{"formula": "orthorhombic Pt3Si2", "sg": "Cmcm, no. 63", "xc": "PBEsol", "magnetic moment [μB per atom]": 0.00}